DFT results

Task: estimate the r²SCAN+rVV10 result for 2D α-In2Se3-like AlGaS2Se with the bottom-to-top atomic sequence S-Al-Se-Ga-S (the polar form is the one with its fourfold metal below, uniform polarization reversal at fixed lattice) (remark: not checked against measurements).
Answer: polar-to-reversed switching barrier 10.42 meV per 5-atom cell and switching barrier, reversed → polar form 354.56 meV per 5-atom cell